Simulation summary

HgInGa4Se8 (P-42m)
functional: PBEsol
V/N: 25.9 Å³/atom

C4F4S3 (P-1)
functional: rVV10
V/N: 15.6 Å³/atom

SnGe6Se3Te4 (R3m)
functional: rev-vdW-DF2
V/N: 26.1 Å³/atom

CaCdOS (P63mc), +0.5% uniaxial strain along [0001]
functional: PBEsol
V/N: 19.2 Å³/atom